r2SCAN+rVV10 predicts that MnFe3Se4F4 (P3m1) (remark: doubtful: it includes the strain energy of another functional's geometry) has an enthalpy of mixing ΔH_mix from the P3m1 end members MnSeF and FeSeF of 10.39 meV/atom.